Calculated properties

PBE0-D3(BJ) on r2SCAN+rVV10 geometries predicts that the reaction Al-O + H2O → Al-OH + H-O of one molecule with one Al-O bond in glassy Al2SiO5 (one typical bond, r = 1.81 Å, θ(Al–O–Al) = 110°/115° to it, nearest neighbors of attacked Al: 4 O, of leaving O: 3 Al) (remark: not checked against measurements; a learned potential made the glass; other bonds change too; the search is unsure in glasses with a metal) has an energy of the molecule beside the bond before it reacts (relative to the free gas and the empty glass) of -0.52 eV.
DFT-r2SCAN predicts that the Σ11 (113)[1-10] symmetric tilt grain boundary in fluorite CoSi2 (remark: not checked against measurements; may include another fault beside the boundary; a lower structure may exist) has a work of separation of 3.26 J/m².
PBE0-D3(BJ)//ωB97X-D3(BJ) predicts that the reactant complex of the gas-phase oxidative addition PtCl2(CO) + H2O → PtH(OH)Cl2(CO) (singlet) (remark: not checked against measurements) has an enthalpy at 298 K relative to the separated reactants of -130.3 kJ/mol.
r2SCAN-D4//ωB97X-D3(BJ) gives the bimolecular oxidative-addition reaction between Ru(CO)4(g) and Si2H6(g) producing Ru(SiH3)2(CO)4(g) (remark: the same calculation in ωB97M-V missed its lab check on activation energies) an activation enthalpy at 298 K (from separated reactants, singlet path) of -19.6 kJ/mol.
RPBE ΔSCF on r2SCAN+rVV10 geometries gives a surface Ti atom (bonded to 8 Si, and to N of the adsorbate; 0.1 Å above the adsorbate-free surface's top heavy atom) beside intact adsorbed SiMe2(NMe2)2 on bare, unpassivated (001) surface of the C54 polymorph of TiSi2 (adsorbate coverage of 0.64 per nm²) (remark: its lab check passed, but had no case like this; the thin slab distorts; the surface is metastable, as it has a lower form) a core-level Ti 2p3/2 binding-energy shift (relative to the substrate's own line) of 0.69 eV.
HSE06 (relaxed in HSE06) predicts that interstitial O in amorphous Ga-Zn oxide (Ga:Zn = 1:5) (at a site where it rests at charge 0 as a peroxide ion, with O bonded to Zn at 2.03 Å, Zn at 2.04 Å, Zn at 2.06 Å, and O bonded to Zn at 1.93 Å, Zn at 2.10 Å, Fermi level at the conduction band minimum, against ½O2) (remark: a learned potential made the glass; not checked against measurements, and a related check on crystals missed; one site in one model) has a formation energy (charge 0) of 0.63 eV, a formation energy (charge -1) of -0.09 eV and a formation energy (charge -2) of -1.23 eV.
r2SCAN+rVV10 predicts that the reaction O-H* + MoO2Cl2 → O-MoO2Cl* + HCl at a full inhibitor layer of ethanol (bound by EtOH + OH* → C2H5O* + H2O; 4.7 per nm²), less one molecule per cell, on a-Ta2O5 slab with 4.7 surface OH per nm² (in-plane cell area 1.27 nm²) (remark: not checked against measurements; from a constrained structure, not a true saddle; one patch of a glass that a learned potential made; the products lie above the transition state; the slab has a lower form) has a transition-state energy (relative to the separated reactants) of -0.74 eV and a shift of the transition-state energy by the inhibitor (inhibited less uninhibited surface, each at its best site) of 0.51 eV.
r2SCAN ΔSCF on r2SCAN+rVV10 geometries predicts that a C atom (in C2H2; bonded to H and C, and to O of the surface) of reacted C2H2 (turned into C2H3O (with OH from the slab, on Al)) on amorphous Al2O3 surface with OH at an areal density of 7.2 nm⁻² (adsorbate coverage of 0.90 per nm²) (remark: not checked against measurements; one small patch, and a learned potential made the glass; the surface is metastable, as it has a lower form; other products may be lower) has a core-level C 1s binding-energy shift (relative to C bonded to H and C in gaseous C2H2) of -0.39 eV, an initial-state part of the C 1s shift (relative to C bonded to H and C in gaseous C2H2) of 1.23 eV and a final-state (screening) part of the C 1s shift (relative to C bonded to H and C in gaseous C2H2) of -1.62 eV.
r2SCAN-D4/SMD//B3LYP-D4 predicts that the hydrolysis of the Si–O bond in SiH2(OH)–OSiH3 (hydrogen silsesquioxane cluster model) in water (alternative associative route rather than the lowest found, in neat water with 3 additional explicit waters) (remark: this method missed its lab check; the vibrations don't confirm a saddle) has a Gibbs energy barrier at 25 °C (largest rise from the reactants or any minimum reached first) of 70.2 kJ/mol.
transition-state theory on r2SCAN+rVV10 gives the reaction PH3(g) → PH2* + H* (dissociative adsorption; PH2 goes to the Si atom and H to the P atom) at the two atoms of one dimer (bare Si and bare P) on clean silicon (001) surface with a 2×1 reconstruction (in-plane supercell area 2.36 nm²) (remark: this method missed its lab check on barriers; a lower path may exist; the adsorbed state is at another site) a log10 of the rate constant of crossing the barrier in s⁻¹ (from the adsorbed state, 400 °C) of 5.0, a log10 of the rate constant of crossing the barrier in s⁻¹ (from the adsorbed state, 600 °C) of 6.8, a log10 of the rate constant of crossing the barrier in s⁻¹ (from the adsorbed state, 800 °C) of 7.9 and a log10 of the rate constant of crossing the barrier in s⁻¹ (from the adsorbed state, 1000 °C) of 8.6.
ωB97M-V//ωB97X-D3(BJ) predicts that the gas-phase abstraction Rh(acac)(cod) + OH → Rh(cyclo[CH2CH2CHCHCH2CHCHCH])(acac) + H2O (acac: acetylacetonate, cod: 1,5-cyclooctadiene) (remark: this method missed its lab check on transition metals' reaction enthalpies) has a reaction enthalpy at 298 K of -120.4 kJ/mol, a Gibbs energy of reaction at 100 °C and 1 bar of -129.0 kJ/mol, a Gibbs energy of reaction at 200 °C and 1 bar of -131.3 kJ/mol, a Gibbs energy of reaction at 300 °C and 1 bar of -133.7 kJ/mol and a Gibbs energy of reaction at 400 °C and 1 bar of -136.1 kJ/mol.
harmonic transition-state theory on rev-vdW-DF2 predicts that the surface step cyclo[CH(SiI2)CHCHCHCH]* → cyclo[CH(SiI)CHCHCHCH]* + I* on the Ru/Si-terminated CsCl-type RuSi(110) surface (remark: this method missed its lab check on barriers) has a log10 of the forward rate constant in s⁻¹ (200 °C) of 10.4, a log10 of the forward rate constant in s⁻¹ (300 °C) of 10.7, a log10 of the forward rate constant in s⁻¹ (400 °C) of 11.0 and a log10 of the backward rate constant in s⁻¹ (300 °C, per site at unit coverages) of 7.5.
DFT-r2SCAN gives C trapped at a vacancy of Al in TiAl3 (titanium trialuminide) [I4/mmm] (energetically preferred site on the aluminum sublattice, carbon adjacent to 2 Ti and 3 Al) a vibrational energy ħω of C in the fixed host (lowest of three modes) of 57 meV, a vibrational energy ħω of C in the fixed host (middle of three modes) of 68 meV and a vibrational energy ħω of C in the fixed host (highest of three modes) of 86 meV.
rev-vdW-DF2 predicts that the loss of one H atom from adsorbed CH3CH(C)NCHCNC(CH2)CH2 to the Ni(111) surface, leaving CH3CH(C)NCHCNC(CH)CH2* and H* (remark: this method missed its lab check) has an activation barrier from the adsorbed reactant of 1.08 eV.
HSE06-D3(BJ)//r2SCAN+rVV10 gives the reaction Hf* + 4 F* + 2 Sn(acac)2(g) → Hf vacancy + HfF2(acac)2(g) + 2 SnF(acac)(g) at a top Hf atom (originally bonded to 5 F and 1 O) on amorphous HfO2 with 6.7 F per nm² (1.19 nm² cell) (remark: r2SCAN+rVV10 missed its lab check on which materials etch; one patch of a glass that a learned potential made; the surface is metastable, as it has a lower form) an overall reaction energy per atom removed of 2.97 eV.
r2SCAN+rVV10 predicts that the etch step (*O)3SnF + HCl(g) → (*O)2SnClF···*OH (HCl adding across the Sn-O back bond; Sn in place of the reacting Si atom) on α-cristobalite SiO2(101) at a single-silanol coverage of 4.9 groups/nm² (A_cell = 1.63 nm²) has a length of the new Sn-Cl bond in the product of 2.33 Å and a length of the new O-H bond in the product of 0.97 Å.